Computed values

Mg2NdSi2 [P4/mmm]
functional: HSE06
computed band-gap energy: 0.00 eV

Cd2Zn8Se7STe2 [C2]
functional: HSE06
computed band-gap energy: 1.55 eV

PdCuBr6 [C2/m]
functional: rVV10
computed band-gap energy: 0.00 eV

Y3C2, (11-20)-oriented film, about 7 Å thick, with Lu for the outermost Y
functional: HSE06
computed band-gap energy: 0.00 eV